First-principles data

r²SCAN+D4 gives Bi3(C2O4)2Cl5 [P1] an atomic volume of 17.5 Å3/atom.